Ni<sub>2</sub>CaAs<sub>2</sub> [I4/mmm] | r2SCAN | shear modulus 46 GPa | modulus of elasticity in tension 117 GPa
MoLa<sub>2</sub>O<sub>5</sub> [P4/m] | r2SCAN+U | shear modulus 50 GPa | modulus of elasticity in tension 132 GPa
Rb<sub>3</sub>BS<sub>3</sub> [P2<sub>1</sub>/c] | r2SCAN | shear modulus 8 GPa | modulus of elasticity in tension 21 GPa
BeHg<sub>3</sub>S<sub>4</sub> [I-42m] | r2SCAN | shear modulus 22 GPa | modulus of elasticity in tension 60 GPa
ordered MgTe<sub>0.75</sub>Se<sub>0.25</sub> [P-4m2] | r2SCAN+rVV10 | shear modulus 14 GPa | modulus of elasticity in tension 37 GPa
B2 CdSc [Pm-3m] | r2SCAN | shear modulus 37 GPa | modulus of elasticity in tension 96 GPa
Heusler AlNbCo<sub>2</sub> | r2SCAN | shear modulus 111 GPa | modulus of elasticity in tension 281 GPa
FeRh3 [P-6m2] | r2SCAN | shear modulus 98 GPa | modulus of elasticity in tension 258 GPa
VCo [Pm-3m] | r2SCAN | shear modulus 105 GPa | modulus of elasticity in tension 270 GPa
AlRb<sub>3</sub>O<sub>3</sub> [C2/m] | r2SCAN | shear modulus 14 GPa | modulus of elasticity in tension 37 GPa
FeNiLaCaO<sub>6</sub> [Pc] | r2SCAN | shear modulus 82 GPa | modulus of elasticity in tension 212 GPa
FeMg<sub>2</sub>NdO<sub>6</sub> [Pc] | r2SCAN+U | shear modulus 82 GPa | modulus of elasticity in tension 207 GPa
RuLaSi [P4/nmm] | r2SCAN | shear modulus 41 GPa | modulus of elasticity in tension 103 GPa
K3NaFe2O8 [P-3m1] | r2SCAN | shear modulus 20 GPa | modulus of elasticity in tension 51 GPa
SnTl<sub>2</sub>Sb<sub>2</sub>Se<sub>6</sub> [P-31m] | PBEsol | shear modulus 17 GPa | modulus of elasticity in tension 43 GPa
chalcopyrite SnMgP<sub>2</sub> | r2SCAN+rVV10 | shear modulus 29 GPa | modulus of elasticity in tension 75 GPa
Cu<sub>3</sub>K<sub>2</sub>RbAs<sub>2</sub> [R-3m] | r2SCAN | shear modulus 14 GPa | modulus of elasticity in tension 36 GPa
Cr<sub>2</sub>LaSi<sub>2</sub>C [P4/mmm] | r2SCAN | shear modulus 101.7 GPa | modulus of elasticity in tension 246 GPa
Cu<sub>3</sub>Co<sub>13</sub> [Amm2] | r2SCAN | shear modulus 74 GPa | modulus of elasticity in tension 197 GPa
aluminate sodalite Al<sub>6</sub>Sr<sub>4</sub>O<sub>12</sub>S | r2SCAN | shear modulus 33 GPa | modulus of elasticity in tension 87 GPa
Fe<sub>2</sub>Sr<sub>3</sub>O<sub>5</sub> [Immm] | r2SCAN+U | shear modulus 61 GPa | modulus of elasticity in tension 154 GPa
InCa<sub>2</sub> [Pnma] | r2SCAN | shear modulus 18 GPa | modulus of elasticity in tension 45 GPa
BaTe<sub>3</sub> [P-42<sub>1</sub>m] | r2SCAN+rVV10 | shear modulus 20 GPa | modulus of elasticity in tension 49 GPa
GaTlTe<sub>2</sub> [I4/mcm] | r2SCAN+rVV10 | shear modulus 17 GPa | modulus of elasticity in tension 43 GPa
cubic K<sub>2</sub>TeBr<sub>6</sub> [Fm-3m] | r2SCAN+rVV10 | shear modulus 8 GPa | modulus of elasticity in tension 22 GPa
rock-salt ScSe [Fm-3m] | r2SCAN | shear modulus 44.6 GPa | modulus of elasticity in tension 115 GPa
RbK2Ag3Sb2 [R-3m] | r2SCAN+rVV10 | shear modulus 13 GPa | modulus of elasticity in tension 33 GPa
Ga<sub>3</sub>YN<sub>4</sub> [Cm] | r2SCAN | shear modulus 57 GPa | modulus of elasticity in tension 153 GPa
MnP-type IrSi [Pnma] | r2SCAN | shear modulus 96 GPa | modulus of elasticity in tension 252 GPa
Ga<sub>5</sub>Co<sub>4</sub>Mn [P4/mmm] | r2SCAN | shear modulus 75 GPa | modulus of elasticity in tension 194 GPa
SnSCNF [Pnma] | r2SCAN+rVV10 | shear modulus 8 GPa | modulus of elasticity in tension 22 GPa
Fe<sub>7</sub>Ge [P4/mmm] | r2SCAN | shear modulus 66 GPa | modulus of elasticity in tension 173 GPa